Calculated properties

According to PBEsol on HSE06 geometries, substitutional potassium on the gallium site in wurtzite gallium(III) nitride (P63mc, No. 186) (charge -1, spin 1/2, about Cs symmetry, nucleus: Ga with 4 N at 1.93 to 1.95 Å, 4.59 Å from the atom with the most spin, mean of 2 alike) has a quadrupole coupling eQVzz/h of ⁶⁹Ga of -3.03 MHz and a net spin on the atom (in its Voronoi cell) of 0.004 electrons.
At the PBEsol on HSE06 geometries level, substitutional carbon on the oxygen site neighboring substitutional magnesium on the gallium site in monoclinic gallia (charge +2, spin 1/2, on the O site with 3 Ga at a mean 1.91 Å and the Ga site with 6 O at a mean 2.00 Å, about C1 symmetry, nucleus: Ga with 5 O at 1.88 to 2.05 Å, 2.49 Å from the atom with the most spin) shows a quadrupole coupling eQVzz/h of ⁶⁹Ga of 24.7 MHz and a net spin on the atom (in its Voronoi cell) of 0.033 electrons.